Computed values

tetragonal CsIF [I4/mmm] was studied in PBEsol+D3, where its electron effective mass equals 0.87 m0.
NiPt3S4 [Fmmm] was studied in TASK (remark: doubtful: the gap is so narrow that the bands may be inverted), where its electron effective mass equals 0.69 m0.
Within HSE12s, monoclinic Cu2GeSeS2 [Cc] is found to have an electron effective mass of 0.18 m0.
monoclinic Mg2CdZn5O8 [Pm] was studied in mBJ, where its electron effective mass equals 0.38 m0.